Compound & Symmetry & Case & Functional & Remark & Result & observed \\
\hline
monoclinic AgCrP$_2$Se$_6$ & C2, #5 & - & r2SCAN+rVV10 & - & theoretical energy gap 0.82 eV & - \\
orthorhombic LiCaRh$_4$B$_4$ & F222, #22 & - & r²SCAN & - & density 5.99 g/cc; energy of cohesion 5.56 eV per atom; DOS at the Fermi level 0.18 per eV per atom & - \\
beta-MnS & F-43m & - & r²SCAN & - & net magnetic moment μ 0.00 μ_B/atom & - \\
costibite CoSbS & - & - & r2SCAN+rVV10 & - & net magnetic moment μ 0.00 μ_B/atom & - \\
rhombohedral K$_4$Zn$_3$Sb$_3$ & R3m, #160 & - & r2SCAN+rVV10 & - & density 3.42 g/cc; energy of cohesion 2.15 eV per atom; DOS at the Fermi level 0.166 per eV per atom & - \\
orthorhombic CsFeO$_2$ & Cmce, #64 & - & r2SCAN+U & - & density 4.63 g/cc; formation energy with respect to competing phases 20 meV/atom & - \\
hexagonal BaZrSe$_3$ & P6$_3$/mmc, #194 & - & r2SCAN+rVV10 & - & mean atomic volume 28.4 Å^3/atom & - \\
tetragonal Na$_2$PtH$_2$ & I4/mmm, #139 & - & r²SCAN & - & ΔE$_f$ -0.38 eV per atom & - \\
orthorhombic Zn(OH)$_2$ & P2$_1$2$_1$2$_1$, #19 & - & r²SCAN & - & ΔE$_f$ -1.28 eV per atom & formation enthalpy = -641.9 kJ/mol, or -1.331 eV/atom (single crystal, 298 K) \\
trigonal MnTe & P$\bar{3}$m1, #164 & - & r²SCAN & - & largest atom-resolved magnetic moment 4.29 Bohr magnetons; magnetic polarization J 0.00 T; energy by which FM order is favored over the best competing order -228 meV per magnetic atom & MnTe (NiAs type, P63/mmc): ordered moment = 5 μB (for Mn) \\
hexagonal NaC$_4$N$_3$ & P6$_3$/mmc, #194 & non-spin-polarized & r²SCAN & - & theoretical energy gap 1.98 eV & - \\
Cs2MnCl4 & I4/mmm & - & r2SCAN+U & - & mean atomic volume 32.2 Å^3/atom & - \\
tetragonal SrRh$_2$P$_2$ & I4/mmm, #139 & - & PBE & - & density 6.33 g/cc; formation energy with respect to competing phases 44 meV/atom; energy of cohesion 4.96 eV per atom; DOS at the Fermi level 0.63 per eV per atom & - \\
quaternary Heusler MnCoNiAl & - & - & r²SCAN & - & ΔE$_f$ -0.50 eV per atom & - \\
cubic TlPdF$_3$ & Fd$\bar{3}$m, #227 & - & r²SCAN & - & density 6.92 g/cc; formation energy with respect to competing phases 97 meV/atom; energy of cohesion 3.35 eV per atom & TlPdF3 (perovskite, Pm-3m): density = 7.67 g/cm³ (X-ray) \\
tetragonal VNi$_4$As$_2$ & P4$_2$/mnm, #136 & - & r²SCAN & - & largest atom-resolved magnetic moment 2.34 Bohr magnetons; magnetic polarization J 0.00 T; modulus of the electron spin polarization P(E$_F$) 0.0 %; energy by which FM order is favored over the best competing order -31 meV per magnetic atom & - \\
tetragonal Mn$_6$Au$_2$Sn & P4/mmm, #123 & - & r²SCAN & - & mean atomic volume 16.3 Å^3/atom & - \\
CrF5Ti & C2/c & - & r2SCAN+U & - & density 3.34 g/cc; formation energy with respect to competing phases 15 meV/atom & - \\
monoclinic CuCr$_2$O$_4$(SO$_4$)$_2$ & P2$_1$/c, #14 & - & r²SCAN & - & mean atomic volume 12.0 Å^3/atom & - \\
hexagonal TaCrGe & P$\bar{6}$2m, #189 & non-spin-polarized & r²SCAN & - & density 11.72 g/cc; energy of cohesion 5.28 eV per atom; DOS at the Fermi level 0.44 per eV per atom & - \\
tetragonal CaCe$_2$Os$_3$Si$_3$ & P4/nmm, #129 & - & r²SCAN & - & largest atom-resolved magnetic moment 0.92 Bohr magnetons; magnetic polarization J 0.00 T; modulus of the electron spin polarization P(E$_F$) 0.0 %; energy by which FM order is favored over the best competing order -6 meV per magnetic atom & - \\
monoclinic Th(AsO$_4$)Cl & C2/m, #12 & - & HSE06 & - & theoretical minimum direct band gap 5.67 eV & - \\
RbGaBr4 & I41/a & - & r2SCAN+rVV10 & - & density 3.77 g/cc; formation energy with respect to competing phases 26 meV/atom; energy of cohesion 2.98 eV per atom & - \\
rhombohedral CuRuO$_2$ & R$\bar{3}$m, #166 & - & r²SCAN & - & largest atom-resolved magnetic moment 0.73 Bohr magnetons; magnetic polarization J 0.26 T; modulus of the electron spin polarization P(E$_F$) 100 %; energy by which FM order is favored over the best competing order 2 meV per magnetic atom & - \\
Cs3Al2S4Br & C2/m & - & PBE & - & mean atomic volume 37.7 Å^3/atom & - \\
triclinic Tm$_2$YScO$_6$ & P$\bar{1}$, #2 & - & PBE & 4f moments left out & net magnetic moment μ 0.00 μ_B/atom & - \\
Cs3AuPb2Ge2 & Pmmn & - & r2SCAN+rVV10 & - & modulus of elasticity in shear 8 GPa; Young's modulus E 21 GPa & - \\
orthorhombic Lu$_2$MnPt$_2$ & Immm, #71 & - & r²SCAN & - & largest atom-resolved magnetic moment 3.97 Bohr magnetons; magnetic polarization J 0.00 T; modulus of the electron spin polarization P(E$_F$) 0.0 %; energy by which FM order is favored over the best competing order -49 meV per magnetic atom & - \\
trigonal Te & - & - & r2SCAN+D4 & - & net magnetic moment μ 0.00 μ_B/atom & - \\
tetragonal PdCuBe$_2$ & P4/mmm, #123 & non-spin-polarized & r²SCAN & - & ΔE$_f$ -0.32 eV per atom & - \\
RhPS & Pmn21 & - & PBE & - & theoretical minimum direct band gap 1.04 eV & - \\
cubic Li$_3$La$_3$Bi$_4$ & I$\bar{4}$3d, #220 & - & HSE06 & - & theoretical minimum direct band gap 0.58 eV & - \\